Relaxed structures from a DFT study of these cases:
- a (111) superlattice of rock-salt MgO and BeO; 2 and 1 cation planes in turn, stress-free
- wurtzite BeO; stress-free

They can include metastable forms, forms that only their symmetry keeps from distorting, and reference structures, such as a clean host or a free molecule. Many lattices were held, and may come from another functional. Learned potentials proposed many of the starting structures, and made any amorphous part.

A crystal, started in the rock salt structure (4 Be, 8 Mg and 12 O atoms), relaxed in PBEsol with the lattice free:
24
Lattice="4.2041 0.0934 -4.2359 4.2175 -4.1749 0.1079 -4.2114 -4.0623 -4.1483" pbc="T T T"
Mg 2.192 -6.071 -8.198
Mg 0.105 -3.957 -8.205
O 2.128 -6.133 -6.177
O 0.017 -4.096 -6.172
O 4.145 -3.982 -6.235
O 2.029 -1.98 -6.192
Mg 4.266 -5.976 -6.058
Mg -2.019 -4.031 -6.134
Mg 0.112 -6.091 -6.033
Mg 2.169 -3.972 -6.02
Be 2.668 -1.499 -4.912
O 4.205 -1.851 -4.52
O 4.151 -6.116 -4.063
O -2.083 -4.092 -4.113
O 0.023 -6.23 -4
O 2.036 -4.114 -4.02
Mg 0.055 -3.936 -3.994
O 6.329 -4.433 -3.917
Mg 2.176 -6.106 -3.848
Be 4.78 -4.83 -3.591
Be 2.674 -3.633 -2.74
O 4.212 -3.985 -2.349
O 2.118 -2.392 -1.853
Be 0.569 -2.79 -1.527
